{"compound": "amorphous multicomponent oxide with In, Ga and Zn cations in a mole ratio of 4:2:3", "system": "Zn atom (bonded to 4 O at 1.92 to 2.02 Å), defect-free, quenched sample 1", "method": "LAK on r²SCAN geometries", "remark": "such values missed their lab check; a learned potential made the glass; the sign means little, as η is near 1", "quadrupole coupling C_Q of ⁶⁷Zn [MHz]": 6.0}
{"compound": "amorphous InGaZnO4", "system": "Zn atom (bonded to 4 O at 1.90 to 2.01 Å), defect-free, quenched sample 6", "method": "LAK on r²SCAN geometries", "remark": "such values missed their lab check; a learned potential made the glass", "quadrupole coupling C_Q of ⁶⁷Zn [MHz]": -20.6}
{"compound": "amorphous multicomponent oxide with In, Ga and Zn cations in a mole ratio of 1:1:2", "system": "Zn atom (bonded to 4 O at 1.93 to 2.04 Å) (the higher in coupling of 2 such), defect-free, quenched sample 4", "method": "HSE06 on r²SCAN geometries", "remark": "such values missed their lab check; a learned potential made the glass", "quadrupole coupling C_Q of ⁶⁷Zn [MHz]": 14.5}
{"compound": "amorphous multicomponent oxide with In, Ga and Zn cations in a mole ratio of 1:3:6", "system": "Zn atom (with a share of the trapped electrons; neighbours O at 1.94, 2.02 and 2.49 Å; nearest metal Zn at 2.49 Å; 4.71 Å from the defect) at an O vacancy holding one H (charge -1; as H on metal; the missing O was bonded to 1 In and 2 Zn; nearest metals Zn at 1.8 Å, In at 2.1 Å, Zn at 2.8 Å, Zn at 2.8 Å and Zn at 3.0 Å)", "method": "HSE06 on r²SCAN geometries", "remark": "such values missed their lab check; a learned potential made the glass; it may ionize in a larger cell; metals trap two of the electrons, and in HSE06 such forms are almost never as stable as charge +1", "quadrupole coupling C_Q of ⁶⁷Zn [MHz]": 35.8, "field-gradient asymmetry η": 0.50}
{"compound": "amorphous multicomponent oxide with In, Ga and Zn cations in a mole ratio of 2:1:1", "system": "Zn atom (bonded to 4 O; 3.73 Å from the defect) at interstitial H (charge +1; as a hydroxyl; nearest metals In at 2.6 Å, In at 2.8 Å, Ga at 2.8 Å, In at 2.9 Å and Ga at 3.1 Å)", "method": "HSE06 on r²SCAN geometries", "remark": "such values missed their lab check; a learned potential made the glass", "quadrupole coupling C_Q of ⁶⁷Zn [MHz]": -14.2}
{"compound": "amorphous multicomponent oxide with In, Ga and Zn cations in a mole ratio of 5:1:3", "system": "Zn atom (bonded to 4 O; 2.50 Å from the defect) at interstitial H (charge -1; as H on metal; nearest metals Zn at 1.7 Å, In at 1.7 Å, Zn at 2.5 Å, In at 3.1 Å and In at 3.3 Å)", "method": "HSE06 on r²SCAN geometries", "remark": "such values missed their lab check; a learned potential made the glass; usually not the lowest form at this charge", "quadrupole coupling C_Q of ⁶⁷Zn [MHz]": 14.2}
{"compound": "amorphous oxide of Ga and Zn in the atomic ratio 1:1", "system": "Zn atom (bonded to 4 O; 2.96 Å from the defect) at an O vacancy holding one H (charge +1; as H on metal; the missing O was bonded to 2 Ga and 2 Zn; nearest metals Zn at 1.8 Å, Zn at 2.0 Å, Ga at 2.5 Å, Zn at 3.0 Å and Ga at 3.0 Å)", "method": "HSE06 on r²SCAN geometries", "remark": "such values missed their lab check; a learned potential made the glass", "quadrupole coupling C_Q of ⁶⁷Zn [MHz]": -23.2}
{"compound": "amorphous oxide of In and Zn in the atomic ratio 1:1", "system": "Zn atom (bonded to 4 O; 3.34 Å from the defect) at interstitial H (charge -1; as H on metal; nearest metals Zn at 1.7 Å, In at 1.8 Å, Zn at 2.5 Å, In at 2.8 Å and Zn at 3.3 Å)", "method": "HSE06 on r²SCAN geometries", "remark": "such values missed their lab check; a learned potential made the glass; usually not the lowest form at this charge", "quadrupole coupling C_Q of ⁶⁷Zn [MHz]": -18.7}
{"compound": "amorphous multicomponent oxide with In, Ga and Zn cations in a mole ratio of 2:1:2", "system": "Zn atom (bonded to 4 O; 3.74 Å from the defect) at interstitial H (charge -1; as a hydroxyl; nearest metals Ga at 2.5 Å, Ga at 2.6 Å, Zn at 2.7 Å, Zn at 2.7 Å and Zn at 3.0 Å)", "method": "HSE06 on r²SCAN geometries", "remark": "such values missed their lab check; a learned potential made the glass; it may ionize in a larger cell; metals trap two of the electrons, and in HSE06 such forms are almost never as stable as charge +1; includes a lasting rearrangement of the glass", "quadrupole coupling C_Q of ⁶⁷Zn [MHz]": -17.9}
{"compound": "amorphous In-Ga-Zn oxide (In:Ga:Zn = 1:1:4)", "system": "Zn atom (bonded to 4 O; 2.79 Å from the defect) at interstitial H (charge +1; as a hydroxyl; nearest metals Zn at 2.3 Å, Zn at 2.4 Å, Zn at 2.5 Å, Zn at 2.6 Å and In at 2.7 Å)", "method": "HSE06 on r²SCAN geometries", "remark": "such values missed their lab check; a learned potential made the glass; the sign means little, as η is near 1", "quadrupole coupling C_Q of ⁶⁷Zn [MHz]": -9.3}
{"compound": "amorphous In-Ga-Zn oxide (In:Ga:Zn = 3:1:2)", "system": "Zn atom (bonded to 4 O at 1.96 to 2.08 Å), defect-free, quenched sample 3", "method": "HSE06 on r²SCAN geometries", "remark": "such values missed their lab check; a learned potential made the glass", "quadrupole coupling C_Q of ⁶⁷Zn [MHz]": 16.9}
{"compound": "amorphous oxide of In and Zn in the atomic ratio 1:3", "system": "Zn atom (bonded to 4 O at 1.89 to 2.06 Å), defect-free, quenched sample 1", "method": "r2SCAN", "remark": "such values missed their lab check; a learned potential made the glass", "quadrupole coupling C_Q of ⁶⁷Zn [MHz]": 34.1, "field-gradient asymmetry η": 0.56}